According to LAK on r2SCAN geometries, an O atom (neighbours Ga at 1.89 Å (which has 3 O), Zn at 2.03 Å (4 O), Ga at 2.10 Å (5 O), In at 2.28 Å (6 O); 2.68 Å from the defect) at an O vacancy (charge +1; the missing O was bonded to 1 In, 1 Ga and 2 Zn; nearest metals Ga at 1.7 Å, In at 2.4 Å, Zn at 2.4 Å, Zn at 2.9 Å and Zn at 3.4 Å) in non-crystalline InGaZnO4 formed by cooling at 270 kelvin per picosecond (remark: a learned potential made the glass; the structure isn't a minimum in HSE06; this form is never the stable one in HSE06) has a local s spin magnetization inside the PAW sphere of 0.005 electrons and an atomic p spin population (PAW sphere) of 0.051 electrons.